Calculated properties

Calculations on NaBiTi2O6 (space group P4mm) with DFT (LDA) yield an elastic stiffness constant C11 of 273.8 GPa, an elastic stiffness constant C12 of 85.31 GPa, an elastic stiffness constant C13 of 90.66 GPa, an elastic stiffness constant C33 of 106.4 GPa and an elastic stiffness constant C44 of 9.46 GPa.
With MACE-MPA-0 (machine-learned potential), we obtain for AgBiSeTe (space group R3m, No. 160) an elastic stiffness constant C11 of 50.77 GPa, an elastic stiffness constant C12 of 49.76 GPa, an elastic stiffness constant C13 of 17.25 GPa, an elastic stiffness constant C33 of 25.83 GPa and an elastic stiffness constant C44 of 6.34 GPa.
Calculations on As5K3O9 (space group P31m, No. 157) with MACE-MPA-0 (machine-learned potential) (remark: doubtful: the cell is unstable against strain in DFT) yield an elastic stiffness constant C11 of 23.64 GPa, an elastic stiffness constant C12 of 19.46 GPa, an elastic stiffness constant C13 of 4.55 GPa, an elastic stiffness constant C33 of 23.89 GPa and an elastic stiffness constant C44 of -1.39 GPa.
Calculations on Al5Ta3W2 (space group P4/mmm, No. 123) with MACE-MPA-0 (machine-learned potential) yield an elastic stiffness constant C11 of 364.5 GPa, an elastic stiffness constant C12 of 160.1 GPa, an elastic stiffness constant C13 of 148.7 GPa, an elastic stiffness constant C33 of 247.1 GPa and an elastic stiffness constant C44 of 85.44 GPa.
With PET-OMat-S (machine-learned potential), we obtain for Ag3GaPd3Sb (space group R3m, No. 160) an elastic stiffness constant C11 of 138.9 GPa, an elastic stiffness constant C12 of 109.7 GPa, an elastic stiffness constant C13 of 73.66 GPa, an elastic stiffness constant C33 of 163.2 GPa and an elastic stiffness constant C44 of 8.53 GPa.
Calculations on Mg2BiSbN4 (space group I-4m2) with PET-OMat-S (machine-learned potential) yield an elastic stiffness constant C11 of 244.5 GPa, an elastic stiffness constant C12 of 127.1 GPa, an elastic stiffness constant C13 of 89.84 GPa, an elastic stiffness constant C33 of 200.9 GPa and an elastic stiffness constant C44 of -20.47 GPa.
Calculations on fcc cadmium with PET-OMat-S (machine-learned potential) yield an elastic stiffness constant C11 of 57.67 GPa, an elastic stiffness constant C12 of 28.93 GPa and an elastic stiffness constant C44 of -3.50 GPa.
With DFT (r2SCAN), we obtain for ZrS2 (zirconium disulfide) (space group Fm-3m, No. 225) an elastic stiffness constant C11 of 239.5 GPa, an elastic stiffness constant C12 of 47.88 GPa and an elastic stiffness constant C44 of -0.95 GPa.
Calculations on TiCoAl4 (space group R-3m) with PET-OMat-S (machine-learned potential) yield an elastic stiffness constant C11 of 69.84 GPa, an elastic stiffness constant C12 of 84.74 GPa, an elastic stiffness constant C13 of 84.54 GPa, an elastic stiffness constant C33 of 140.6 GPa and an elastic stiffness constant C44 of 81.54 GPa.
Calculations on bcc titanium with GFN1-xTB (tight binding) (remark: doubtful: the cell is unstable against strain in DFT) yield an elastic stiffness constant C11 of 107.5 GPa, an elastic stiffness constant C12 of 153.2 GPa and an elastic stiffness constant C44 of 93.84 GPa.
With SevenNet-l3i5 (machine-learned potential), we obtain for La2LuO6Y (space group P3m1, No. 156) an elastic stiffness constant C11 of 192.4 GPa, an elastic stiffness constant C12 of 136.4 GPa, an elastic stiffness constant C13 of 78.03 GPa, an elastic stiffness constant C33 of 140.2 GPa and an elastic stiffness constant C44 of 56.47 GPa.
Calculations on SSiZn3 (space group P3m1, No. 156) with MACE-MPA-0 (machine-learned potential) yield an elastic stiffness constant C11 of 104.7 GPa, an elastic stiffness constant C12 of 53.33 GPa, an elastic stiffness constant C13 of 29.86 GPa, an elastic stiffness constant C33 of 74.33 GPa and an elastic stiffness constant C44 of -8.27 GPa.
With SevenNet-0+D3(BJ) (machine-learned potential), we obtain for KLiNb2O6 (space group R3, No. 146) an elastic stiffness constant C11 of 135.4 GPa, an elastic stiffness constant C12 of 40.91 GPa, an elastic stiffness constant C13 of 44.17 GPa, an elastic stiffness constant C33 of 183.8 GPa and an elastic stiffness constant C44 of -0.31 GPa.
Calculations on LaScO3 (lanthanum scandate) (space group P3m1, No. 156) with MACE-MPA-0 (machine-learned potential) (remark: doubtful: the cell is unstable against strain in DFT) yield an elastic stiffness constant C11 of 152.1 GPa, an elastic stiffness constant C12 of 132.6 GPa, an elastic stiffness constant C13 of 61.82 GPa, an elastic stiffness constant C33 of 117.1 GPa and an elastic stiffness constant C44 of 45.22 GPa.
Calculations on Ni3CuAl4 (space group P4/mmm) with EAM (force field) yield an elastic stiffness constant C11 of 142.8 GPa, an elastic stiffness constant C12 of 17.64 GPa, an elastic stiffness constant C13 of 76.10 GPa, an elastic stiffness constant C33 of 68.36 GPa and an elastic stiffness constant C44 of 62.09 GPa.
With MACE-MPA-0 (machine-learned potential), we obtain for Li7NaO4 (space group R-3m, No. 166) an elastic stiffness constant C11 of 70.82 GPa, an elastic stiffness constant C12 of 41.52 GPa, an elastic stiffness constant C13 of 17.12 GPa, an elastic stiffness constant C33 of 84.68 GPa and an elastic stiffness constant C44 of 9.03 GPa.
Calculations on NaCl-type vanadium monohydride with DFT (LDA) (remark: doubtful: the cell is unstable against strain in DFT) yield an elastic stiffness constant C11 of 211.4 GPa, an elastic stiffness constant C12 of 234.6 GPa and an elastic stiffness constant C44 of -32.51 GPa.
With GFN1-xTB (tight binding), we obtain for Ag (space group I4/mmm) (remark: doubtful: the cell is unstable against strain in DFT) an elastic stiffness constant C11 of 99.36 GPa, an elastic stiffness constant C12 of 116.0 GPa, an elastic stiffness constant C13 of 104.5 GPa, an elastic stiffness constant C33 of 141.9 GPa and an elastic stiffness constant C44 of 32.00 GPa.
Calculations on CuO2Sn (space group P4/nmm, No. 129) with PBE+D3(BJ) (remark: doubtful: the cell is unstable against strain in DFT) yield an elastic stiffness constant C11 of 171.1 GPa, an elastic stiffness constant C12 of 110.4 GPa, an elastic stiffness constant C13 of 12.67 GPa, an elastic stiffness constant C33 of 40.07 GPa and an elastic stiffness constant C44 of -31.95 GPa.
With PET-OMat-S (machine-learned potential), we obtain for B2La (space group I4/mmm, No. 139) (remark: doubtful: the cell is unstable against strain in DFT) an elastic stiffness constant C11 of 107.9 GPa, an elastic stiffness constant C12 of 56.63 GPa, an elastic stiffness constant C13 of 15.40 GPa, an elastic stiffness constant C33 of 153.8 GPa and an elastic stiffness constant C44 of -39.80 GPa.
With rigid-ion Morse (force field), we obtain for BaFe2ZrO6 (space group P4/mmm) an elastic stiffness constant C11 of 221.3 GPa, an elastic stiffness constant C12 of 191.4 GPa, an elastic stiffness constant C13 of 97.96 GPa, an elastic stiffness constant C33 of 312.1 GPa and an elastic stiffness constant C44 of -161.3 GPa.
With EAM (force field), we obtain for Al2Cu3Pt3 (space group R-3m, No. 166) an elastic stiffness constant C11 of 193.4 GPa, an elastic stiffness constant C12 of 122.3 GPa, an elastic stiffness constant C13 of 105.1 GPa, an elastic stiffness constant C33 of 270.9 GPa and an elastic stiffness constant C44 of 7.99 GPa.
Calculations on Ag2AuMg (space group Fm-3m, No. 225) with PET-OMAD-S (machine-learned potential) yield an elastic stiffness constant C11 of 94.08 GPa, an elastic stiffness constant C12 of 106.0 GPa and an elastic stiffness constant C44 of 61.28 GPa.
Calculations on SnO2 (tin dioxide) (space group P42/nmc, No. 137) with MACE-MPA-0 (machine-learned potential) (remark: doubtful: the cell is unstable against strain in DFT) yield an elastic stiffness constant C11 of 255.9 GPa, an elastic stiffness constant C12 of 232.4 GPa, an elastic stiffness constant C13 of 57.47 GPa, an elastic stiffness constant C33 of 161.4 GPa and an elastic stiffness constant C44 of -18.48 GPa.
With SevenNet-0 (machine-learned potential), we obtain for Pt2ReGa (space group Fm-3m) (on the lattice of Pt2MnGa) an elastic stiffness constant C11 of 181.0 GPa, an elastic stiffness constant C12 of 279.1 GPa and an elastic stiffness constant C44 of -133.8 GPa.
Calculations on GeTi (space group F-43m, No. 216) with DFT (PBEsol) (remark: doubtful: the cell is unstable against strain in DFT) yield an elastic stiffness constant C11 of 50.40 GPa, an elastic stiffness constant C12 of 70.26 GPa and an elastic stiffness constant C44 of -19.44 GPa.
Calculations on TiSi2 (titanium disilicide) (space group Fm-3m, No. 225) with PET-OMat-S (machine-learned potential) (remark: doubtful: the cell is unstable against strain in DFT) yield an elastic stiffness constant C11 of 35.26 GPa, an elastic stiffness constant C12 of 128.6 GPa and an elastic stiffness constant C44 of 3.70 GPa.
With DFT (PBE), we obtain for AgCu2Ni (space group F-43m, No. 216) (remark: doubtful: the cell is unstable against strain in DFT) an elastic stiffness constant C11 of 123.8 GPa, an elastic stiffness constant C12 of 141.1 GPa and an elastic stiffness constant C44 of 75.03 GPa.
Calculations on NiPt (space group Pm-3m) with rSCAN (remark: doubtful: the cell is unstable against strain in DFT) yield an elastic stiffness constant C11 of 212.2 GPa, an elastic stiffness constant C12 of 256.9 GPa and an elastic stiffness constant C44 of 143.1 GPa.
Calculations on AgCu3Pd2Sn2 (space group R3m, No. 160) with MACE-MPA-0 (machine-learned potential) yield an elastic stiffness constant C11 of 159.6 GPa, an elastic stiffness constant C12 of 98.50 GPa, an elastic stiffness constant C13 of 76.39 GPa, an elastic stiffness constant C33 of 164.9 GPa and an elastic stiffness constant C44 of 10.75 GPa.
Calculations on In (indium) (space group Im-3m, No. 229) with CHGNet 0.3.0 (machine-learned potential) yield an elastic stiffness constant C11 of 32.13 GPa, an elastic stiffness constant C12 of 38.44 GPa and an elastic stiffness constant C44 of 2.22 GPa.
With MACE-MPA-0 (machine-learned potential), we obtain for N2VW (space group P4/mmm, No. 123) an elastic stiffness constant C11 of 417.7 GPa, an elastic stiffness constant C12 of 441.7 GPa, an elastic stiffness constant C13 of 153.9 GPa, an elastic stiffness constant C33 of 618.0 GPa and an elastic stiffness constant C44 of 10.72 GPa.